Simulation summary

5-atom Cu cluster on TiN(111) terminated by a complete F layer at the positions of the next N layer, no chemical reaction with the support
functional: r2SCAN+rVV10
remark: this method missed its lab check; an idealized termination; the flat form isn't level
energy of the heaped or upright form less the flat-lying form: -0.23 eV

Co_5 cluster supported on a WS$_2$ monolayer, no chemical reaction with the support
functional: rev-vdW-DF2
remark: the same calculation in r2SCAN+rVV10 missed its lab check; the flat form isn't level
energy of the heaped or upright form less the flat-lying form: -1.11 eV

6-atom Ir cluster on the Ru(0001) surface, no chemical reaction with the support
functional: r2SCAN+rVV10
remark: this method missed its lab check; a larger cell may hold a lower, longer shape
energy of the heaped or upright form less the flat-lying form: 1.81 eV

4-atom Ti cluster on the Al(111) surface, no chemical reaction with the support
functional: RPBE
remark: the same calculation in r2SCAN+rVV10 missed its lab check
energy of the heaped or upright form less the flat-lying form: 0.83 eV

a 6-atom In cluster on bare monoclinic HfO2(-111), unreacted with the surface
functional: rev-vdW-DF2
remark: the same calculation in r2SCAN+rVV10 missed its lab check; a larger cell may hold a lower, longer shape; the flat form isn't level
energy of the heaped or upright form less the flat-lying form: 0.21 eV

Pt_6 cluster supported on a WSe$_2$ monolayer, no chemical reaction with the support
functional: rev-vdW-DF2
remark: the same calculation in r2SCAN+rVV10 missed its lab check; the program warned about an electronic state
energy of the heaped or upright form less the flat-lying form: -1.13 eV

a 4-atom Al cluster on α-cristobalite SiO2(101) with 4.9 single silanols per nm², unreacted with the surface
functional: rev-vdW-DF2
remark: the same calculation in r2SCAN+rVV10 missed its lab check; may include a change of the surface itself; rests on an intact structure that is metastable against reacting with the surface; the flat form isn't level
energy of the heaped or upright form less the flat-lying form: -0.15 eV

2-atom Pt cluster on the Cu(100) surface, no chemical reaction with the support
functional: DFT (PBEsol)
remark: the same calculation in r2SCAN+rVV10 missed its lab check
energy of the heaped or upright form less the flat-lying form: 2.85 eV

a 3-atom Mo cluster on bare Si0.5Ge0.5(100), with buckled dimers (p(2×2)), unreacted with the surface
functional: r2SCAN+rVV10
remark: this method missed its lab check; an atom lies within the surface; may include a change of the surface itself; rests on an intact structure that is metastable against reacting with the surface; the flat form isn't level
energy of the heaped or upright form less the flat-lying form: -0.25 eV

Cu_5 on clean monoclinic ZrO$_2$($\bar{1}$11), no chemical reaction with the support
functional: DFT (PBEsol)
remark: the same calculation in r2SCAN+rVV10 missed its lab check
energy of the heaped or upright form less the flat-lying form: 0.56 eV

Mo_5/ZrN(100) (clean surface), no chemical reaction with the support
functional: r2SCAN+rVV10
remark: this method missed its lab check
energy of the heaped or upright form less the flat-lying form: -0.54 eV

a 5-atom Ag cluster on Ag(111), unreacted with the surface
functional: r2SCAN+rVV10
remark: this method missed its lab check
energy of the heaped or upright form less the flat-lying form: 0.38 eV

4-atom Pd cluster on the bare α-Al$_2$O$_3$(0001) surface, no chemical reaction with the support
functional: HSE06+D3(BJ)//r2SCAN+rVV10
remark: the same calculation in r2SCAN+rVV10 missed its lab check; the flat form isn't level
energy of the heaped or upright form less the flat-lying form: 0.26 eV

6-atom Ag cluster on clean beta-phase Si$_3$N$_4$(0001), no chemical reaction with the support
functional: HSE06+D3(BJ)//r2SCAN+rVV10
remark: the same calculation in r2SCAN+rVV10 missed its lab check; the surface is metastable, as it has a lower form; the flat form isn't level
energy of the heaped or upright form less the flat-lying form: 0.24 eV

Cu_6 on bare Si(100)-p(2×2) with tilted (buckled) dimers, no chemical reaction with the support
functional: HSE06+D3(BJ)//r2SCAN+rVV10
remark: the same calculation in r2SCAN+rVV10 missed its lab check; an atom lies within the surface
energy of the heaped or upright form less the flat-lying form: 0.46 eV

4-atom Rh cluster on the bare α-MoO$_3$(010) surface, no chemical reaction with the support
functional: HSE06+D3(BJ)//r2SCAN+rVV10
remark: the same calculation in r2SCAN+rVV10 missed its lab check; an atom lies within the surface; the program warned about an electronic state
energy of the heaped or upright form less the flat-lying form: -0.64 eV

Bi_6 on monolayer h-BN, no chemical reaction with the support
functional: rev-vdW-DF2
remark: the same calculation in r2SCAN+rVV10 missed its lab check; the flat form may be barely stable, or a saddle
energy of the heaped or upright form less the flat-lying form: -2.10 eV

Pt_6/AlN(10$\bar{1}$0) (clean surface), no chemical reaction with the support
functional: HSE06+D3(BJ)//r2SCAN+rVV10
remark: the same calculation in r2SCAN+rVV10 missed its lab check; a larger cell may hold a lower, longer shape
energy of the heaped or upright form less the flat-lying form: 0.14 eV

Rh_4/TiC(100) (clean surface), no chemical reaction with the support
functional: DFT (PBEsol)
remark: the same calculation in r2SCAN+rVV10 missed its lab check; rests on an intact structure that is metastable against reacting with the surface
energy of the heaped or upright form less the flat-lying form: 1.51 eV

3-atom Ir cluster on the Ta(110) surface, no chemical reaction with the support
functional: RPBE
remark: the same calculation in r2SCAN+rVV10 missed its lab check
energy of the heaped or upright form less the flat-lying form: 3.55 eV

Ta2 cluster on freestanding monolayer MoS$_2$ with one in 16 top S atoms missing, no chemical reaction with the support
functional: rev-vdW-DF2
remark: the same calculation in r2SCAN+rVV10 missed its lab check; only one of the forms has an atom in the vacancy; rests on an intact structure that is metastable against reacting with the surface; the program warned about an electronic state; the flat form isn't level
energy of the heaped or upright form less the flat-lying form: 4.27 eV

Al_5/InP(110) (clean surface), no chemical reaction with the support
functional: DFT (PBEsol)
remark: the same calculation in r2SCAN+rVV10 missed its lab check; may include a change of the surface itself; rests on an intact structure that is metastable against reacting with the surface; the flat form isn't level
energy of the heaped or upright form less the flat-lying form: 0.21 eV

Sb_4 on clean distorted-cubic TaN(100), no chemical reaction with the support
functional: r2SCAN+rVV10
remark: this method missed its lab check; the slab's magnetism may be an artefact; a soft, vacancy-free slab, unlike the real crystal
energy of the heaped or upright form less the flat-lying form: 0.97 eV

Rh_3 on ML 1T-PtSe$_2$, no chemical reaction with the support
functional: rev-vdW-DF2
remark: the same calculation in r2SCAN+rVV10 missed its lab check; rests on an intact structure that is metastable against reacting with the surface; the flat form isn't level
energy of the heaped or upright form less the flat-lying form: 0.36 eV

5-atom Fe cluster on the W(110) surface, no chemical reaction with the support
functional: r2SCAN+rVV10
remark: this method missed its lab check
energy of the heaped or upright form less the flat-lying form: 1.31 eV

6-atom Al cluster on the Rh(111) surface, no chemical reaction with the support
functional: r2SCAN+rVV10
remark: this method missed its lab check; a larger cell may hold a lower, longer shape; the program warned about an electronic state; the slab's magnetism may be an artefact
energy of the heaped or upright form less the flat-lying form: 2.63 eV

a 3-atom Ru cluster on graphene, unreacted with the surface
functional: r2SCAN+rVV10
remark: this method missed its lab check; the flat form isn't level
energy of the heaped or upright form less the flat-lying form: -0.27 eV

Ir_6/MgO(100) (clean surface), no chemical reaction with the support
functional: HSE06+D3(BJ)//r2SCAN+rVV10
remark: the same calculation in r2SCAN+rVV10 missed its lab check; the program warned about an electronic state
energy of the heaped or upright form less the flat-lying form: -2.20 eV

4-atom Pd cluster on the Mo(110) surface, no chemical reaction with the support
functional: RPBE
remark: the same calculation in r2SCAN+rVV10 missed its lab check
energy of the heaped or upright form less the flat-lying form: 1.81 eV

Mn_2/GaN(10$\bar{1}$0) (clean surface), no chemical reaction with the support
functional: r2SCAN+rVV10
remark: this method missed its lab check
energy of the heaped or upright form less the flat-lying form: 1.77 eV

a 6-atom Ni cluster on Co(0001), unreacted with the surface
functional: r2SCAN+rVV10
remark: this method missed its lab check
energy of the heaped or upright form less the flat-lying form: 1.38 eV

a 4-atom Rh cluster on bare NiAl(110), unreacted with the surface
functional: RPBE
remark: the same calculation in r2SCAN+rVV10 missed its lab check; a larger cell may hold a lower, longer shape
energy of the heaped or upright form less the flat-lying form: 1.35 eV